{"compound": "amorphous InGaZnO4 (cooled at 270 K/ps)", "system": "Zn atom (bonded to 4 O at 1.88 to 2.07 Å), defect-free, quenched sample 4", "method": "HSE06 on r2SCAN geometries", "remark": "such values missed their lab check; a learned potential made the glass", "C_Q (e²qQ/h) of ⁶⁷Zn [MHz]": -26.4}
{"compound": "Ni2Si", "space_group": "Pnma", "system": "O_{i} migration, direction of minimum diffusion coefficient: [001]", "method": "RPBE + harmonic transition-state theory on rescaled r2SCAN geometries and vibrations", "remark": "not checked against measurements", "log10 of the diffusion coefficient in m²/s at 100 °C": -21.2, "log10 of the diffusion coefficient in m²/s at 400 °C": -14.8, "log10 of the diffusion coefficient in m²/s at 800 °C": -11.8, "diffusion activation energy Q (from the slope of the Arrhenius plot at 400 °C) [eV]": 1.07, "log₁₀ of the diffusivity prefactor in m²/s at 400 °C": -6.7}
{"compound": "L12 Al3Sc", "method": "r2SCAN", "remark": "not checked against measurements", "electron-phonon mass enhancement parameter λ": 0.202, "transport lambda from the Eliashberg transport spectral function, 2∫α²_trF(ω)/ω dω": 0.209, "ω_log [meV]": 29.7}
{"compound": "low quartz (SiO2)", "system": "N atom occupying an O lattice site paired with a Ge atom occupying a Si lattice site, charge +1, spin 1, about C1 symmetry, nucleus: Ge with 3 O at 1.70 to 1.71 Å and 1 N at 1.90 Å, part of the defect, 1.9 Å from the atom with the most spin", "method": "DD-PBE0 on HSE06 geometries", "CQ(⁷³Ge) [MHz]": -60.2, "spin density integrated over the atom's Voronoi cell [electrons]": -0.006}
{"compound": "isolated Mn atom on defective free-standing ML 1H-MoTe2 (one V_Te, upper Te sublayer)", "method": "HSE06+rVV10 on r2SCAN+rVV10 geometries", "remark": "not checked against measurements; the path didn't fully converge; assumes that the spin changes freely; leaving the opening costs more", "permeation barrier through the sheet from the upper side, relative to the adsorption site where the atom lands [eV]": 1.79, "ΔE‡ for upward passage through the sheet, relative to the landing site on the lower face [eV]": 1.79}
{"compound": "pristine Si(001)(2×1)", "system": "band of the wag of SiH2 bonded to Si (mixed with the wag of H bonded to two Si; one mode per cell) at the reacting site after the step Si2H6(g) → Si2H5* + H* (at the two atoms of one dimer (bare Si and bare Si)), 2.4 nm² surface cell", "method": "r2SCAN+rVV10", "remark": "the product may have lower forms", "vibrational frequency in the harmonic approximation [cm^-1]": 807, "harmonic frequency ω of the deuterated analog (D for H) [cm^-1]": 594}
{"compound": "clean Co(0001)", "system": "C atom (in CH3Ga; bonded to 3 H and Ga) of reacted GaMe3 (split into CH3Ga (on Co) and 2 × CH3 (on Co)), θ = 1.19 nm⁻²", "method": "r2SCAN+rVV10", "remark": "other products may be lower", "C–H bond length [Å]": 1.09, "C–Ga bond length [Å]": 1.95, "vertical position with respect to the top non-H surface atom prior to adsorption [Å]": 3.9}
{"compound": "reaction Ru(acac)2(CO)2* → Ru(acac)(CO)2* + acac* on Ru(0001) precovered with 7.5 H per nm²", "system": "1.59 nm² cell, acac: acetylacetonate", "method": "harmonic transition-state theory on r2SCAN+rVV10//rev-vdW-DF2", "remark": "the same calculation in rev-vdW-DF2 missed its lab check on clean surfaces' barriers; any barrier to entering the layer is left out; the saddle is mainly another motion than the bond's breaking; may be too fast, as any rise to the separated fragments isn't counted", "log10 of the reactive sticking coefficient at 300 °C, neglecting site blocking by the layer": 0.0}
{"compound": "CaPd2P2", "space_group": "I4/mmm", "system": "single-crystalline, (110) top surface, in-plane current with I ⟂ [1-11], specularity parameter p = 0 at all surfaces", "method": "r2SCAN + a Boltzmann size-effect model", "remark": "not checked against measurements; its bulk resistivity comes from a calculation that missed its lab check", "resistivity of a 5 nm wide square wire at 295 K [μΩ·cm]": 59.2, "resistivity of a 10 nm wide square wire at 295 K [μΩ·cm]": 42.3, "resistivity of a 20 nm wide square wire at 295 K [μΩ·cm]": 33.8}
{"compound": "O vacancy with 2 added F atoms near the monoclinic HfO2(001)/amorphous SiO2 interface", "system": "at a depth of 0.2 Å in monoclinic HfO2 from interface 1", "method": "HSE06", "remark": "one site in one model", "net spin polarization N↑ − N↓ in charge state 0 [μB]": 0.00}
{"compound": "interstitial F near the interface of amorphous HfO2 on amorphous InGa3Zn2O8", "system": "0.1 Å into the amorphous HfO2 from interface 1, bonded to 1 Hf + 1 Zn at charge +1, bonded to 2 Hf + 1 Zn at charge -1", "method": "HSE06", "remark": "one site in one model; this method missed its lab check", "17O isotropic hyperfine interaction at the main spin-bearing atom, charge state 0 [MHz]": -56.8}
{"compound": "NiSi", "space_group": "Pnma", "system": "interstitial H atom, another low-energy site, H with 2 Ni and 2 Si neighbors, 1.58 Å from the nearest ideal Ni lattice position", "method": "r2SCAN+rVV10 on rescaled r2SCAN geometries", "remark": "not checked against measurements", "relative energy E_rel with respect to the site most favoured by r2SCAN (H with 3 Ni and 2 Si neighbours, no zero-point correction) [eV]": 0.26}